Simulation summary

hybrid DFT (HSE06) gives the (010) face of BiGaO3 (Pmc2_1, #26) (17.6 Å thick) a calculated smallest direct gap of 2.948 eV.